compound & symmetry & system & theory & remark & result \\
\hline
rhombohedral ZnInGaO4 & R3m & point defect Zr_In, with the pure elements as reservoirs & rev-vdW-DF2 with HSE06 band edges & not checked against measurements & E_form (EF at midgap) -5.80 eV; favored charge state for the Fermi level at the gap center 1 e \\
gas-phase reaction BH2(SiH3) → BH + SiH4 & - & - & ωB97M(2)//PBE0-D3(BJ) & not checked against measurements & enthalpy of reaction at 298 K 323.1 kJ mol⁻¹ \\
CFO on the (111) surface of rhodium & - & - & rev-vdW-DF2 & this method missed its lab check & ΔEf [H2O(g)/CH4(g)/HF(g)/H2(g) reference] 1.56 eV \\
monoclinic ordered Ga0.125Al0.875N & Cm & point defect Be_Ga, an ordered alloy, with the pure elements as reservoirs & HSE & not checked against measurements & E_form (EF at midgap) -0.08 eV; favored charge state for the Fermi level at the gap center -1 e; charge-state 0 formation energy (EF at the VB maximum) 1.51 eV; charge-state -1 formation energy (EF at the VB maximum) 2.54 eV \\
C2H2/RhSi(011) (MnP-type, Si-terminated, axes b < a < c) & - & - & detailed balance with unit sticking on RPBE//rev-vdW-DF2 & the same calculation in rev-vdW-DF2 missed its lab check on binding energies & desorption rate constant at 200 °C, log10(k/s⁻¹) 0.8; desorption rate constant at 300 °C, log10(k/s⁻¹) 3.7; desorption rate constant at 400 °C, log10(k/s⁻¹) 5.7 \\
gaseous ZnH(NEt2) & - & name: (diethylamido)hydridozinc & PBE0-D3(BJ)//ωB97X-D3(BJ) & not checked against measurements; the ion is at best metastable & adiabatic EA -0.29 eV; vertical electron detachment energy of the anion 0.73 eV \\
Zn at the (11-22)[1-100] symmetric tilt boundary in hexagonal close-packed Ru & - & substituting for Ru, 4.23 solute atoms per nm² & r²SCAN & - & min. Zn-Ru interatomic distance, d_min 2.64 Å; q_Bader(Zn solute) 0.33 e; expansion normal to the boundary relative to the clean boundary -0.01 Å \\
F solute at the Ir Σ5(210)[001] STGB (fcc) & - & substituting for Ir, 1.21 solute atoms per nm² & r²SCAN & - & min. F-Ir interatomic distance, d_min 2.02 Å; q_Bader(F solute) -0.66 e; expansion normal to the boundary relative to the clean boundary -0.05 Å \\